gaseous Ga(acac)3, name: tris(acetylacetonato)gallium | ωB97M-V//ωB97X-D3(BJ) | C 2p share of the orbital emptied by vertical ionization 60 % | O 2p share of the orbital emptied by vertical ionization 35 % | root-mean-square radius of the orbital emptied by vertical ionization 1.7 Å
amorphous SiCN:H with a hydrogen content of 39 at.% (simulation cell Si36N22C28H54), reaction Si-N + CH3OH → Si-OCH3 + H-N of one molecule with one Si-N bond, at one 1.79 Å bond selected for low product energy, attacked Si coordinated by 4 N, leaving N by 3 Si, Si–N–Si angles of 112° and 127° to the breaking bond | r2SCAN on r2SCAN+rVV10 geometries (remark: not checked against measurements; the glass is a bond-switching model) | energy of the molecule beside the bond before it reacts (relative to the free gas and the empty glass) -0.21 eV
OH-terminated amorphous Al2O3 (7.2 OH nm⁻²), surface Al atom (bonded to 5 O, and to O of the adsorbate; 2.0 Å below the adsorbate-free surface's top heavy atom) beside intact adsorbed butanal, surface coverage 0.90 nm⁻² | HSE06 ΔSCF on r2SCAN+rVV10 geometries (remark: one small patch, and a learned potential made the glass; the surface is metastable, as it has a lower form) | core-level Al 2p3/2 binding-energy shift (relative to the substrate's own line) 0.65 eV
bare Ru(0001) surface, Ti atom (in Cl2Ti; bonded to 2 Cl, and to 4 Ru of the surface) of the adsorbed product of the step TiCl3* → TiCl2* + Cl* (earlier: TiCl4 dissociates at its bond to Cl), surface coverage 0.99 nm⁻² | RPBE ΔSCF on r2SCAN+rVV10 geometries (remark: its lab check passed, but had no case like this; its calibration, in a metal, may not carry over; the product may have lower forms; less sure for a transition metal in a compound) | core-level Ti 2p3/2 binding energy (from the Fermi level, calibrated to one measured line) 454.24 eV
a Si dangling bond (backed by two C and one N) near the interface of nitrided SiO2 on 4H-SiC(11-20), 0.6 Å into the 4H-SiC from interface 2, total charge 0, reaction: Si• + H2 → Si-H + H | r2SCAN+rVV10 (remark: one path at one site in one model; the end was held apart, and is no minimum; the same calculation in HSE06 missed its lab check) | reaction energy (final less initial state) 0.46 eV
gaseous CHCl, name: chloromethylene | B2GP-PLYP-D3(BJ)//ωB97X-D3(BJ) (remark: not checked against measurements) | anion vertical detachment energy 1.56 eV
gas-phase dissociation HfBr(NMe2)3⁻ → HfBr(NMe2)2 + NMe2⁻ | ωB97M-V//ωB97X-D3(BJ) (remark: not checked against measurements; the ion is at best metastable; a dipole-bound anion wouldn't show in this basis) | dissociation energy at 0 K 3.43 eV
hydroxyl-covered monoclinic HfO2(-111) with OH densities of 2.3 nm⁻² (terminal) and 2.3 nm⁻² (bridging), surface Hf atom (bonded to 7 O; 1.6 Å below the adsorbate-free surface's top heavy atom) beside reacted SiMe3Cl (split into C3H9Si (on O) and Cl (on Hf)), surface coverage 0.76 nm⁻² | r2SCAN ΔSCF on r2SCAN+rVV10 geometries (remark: its lab check passed, but had no case like this; its calibration, in a metal, may not carry over; other products may be lower; less sure for a transition metal in a compound) | core-level Hf 4f7/2 binding energy (from the vacuum level of the adsorbate-free surface, calibrated to one measured line) 21.55 eV
clean CoSi2(111) surface with Si-Co-Si trilayer termination, (dimethylamino)trimethylsilane adsorbed, 1.10 nm² periodic slab, gas held at 10 Pa | transition-state theory on r2SCAN+rVV10 (remark: not checked against measurements) | log10 of the equilibrium fractional coverage by the intact molecule, ignoring reactions (250 °C) -5.3
Zn in P63/mmc, slip by 1/3[-12-10] on (10-10) | LDA on r2SCAN geometries (remark: not checked against measurements) | unstable stacking fault energy (relaxed only along the normal) 688 mJ/m²
clean TiN (100) facet, full inhibitor layer of (dimethylamino)trimethylsilane (bound by SiMe3(NMe2) → SiC5H14N* + ½ H2), grafting density 2.2 molecules/nm², 1.78 nm² simulation cell | RPBE//r2SCAN+rVV10 (remark: r2SCAN+rVV10 missed its lab check on layers' densities and losses; its electronic state is in doubt; this layer may not form) | mean reaction energy per molecule 1.32 eV | reaction energy of putting back the most weakly held molecule 1.75 eV
the gas-phase dissociative electron attachment e⁻ + BEtCl2 → BCl2 + C2H5⁻ | r2SCAN-D4//ωB97X-D3(BJ) (remark: not checked against measurements) | thermochemical threshold energy at 0 K 4.44 eV
β-Ga2O3 in C2/m, Co on Ga's site, octahedral Ga site, neutral, 1e20 defects/cm³, averaged over directions | PBEsol (partly with r2SCAN force constants) + T-matrix and Boltzmann transport (remark: the same calculation in r2SCAN missed its lab check) | lattice thermal conductivity at 200 K 26.7 W/(m K) | lattice thermal conductivity at 400 K 11.8 W/(m K) | lattice thermal conductivity at 600 K 7.67 W/(m K)
NH2/NH3-terminated GaN(0001) (3:1 ratio, all surface Ga atoms capped), band of the umbrella of NH3 bonded to Ga (3 modes per cell), in-plane cell area of 1.0 nm² | rev-vdW-DF2 (remark: not checked against measurements; the slab has an unscreened polarization field) | infrared intensity (per cell, field normal to the surface) 91 km/mol
bare Mo(110), inhibitor layer of tris(dimethylamino)(methyl)silane (bound by SiMe(NMe2)3 → SiC5H15N2* + C2H6N*), 1.54 nm² cell, 0.7 molecules per nm² | r2SCAN+rVV10 | mean length of the Si-Mo bonds to the surface 2.54 Å | mean length of the N-Mo bonds to the surface 2.31 Å | mean Bader charge of a molecule's largest adsorbed fragment -0.39 e | change in the cell's dipole moment from the uninhibited surface (positive if its positive end points outward) 1.11 e Å
hydrogen-terminated Si(111) surface, reaction SiHCl3(g) + H* → SiHCl2* + HCl(g) (exchange with a surface group; the two bonds swap partners) at a surface Si atom, in-plane supercell area of 1.15 nm² | r2SCAN+rVV10 (remark: not checked against measurements) | activation barrier (from the adsorbed state) 2.19 eV | transition-state energy (relative to the separated reactants) 1.95 eV | reverse barrier (from the adsorbed products) 1.53 eV | overall barrier (largest rise from any state to a later one, desorption included) 2.19 eV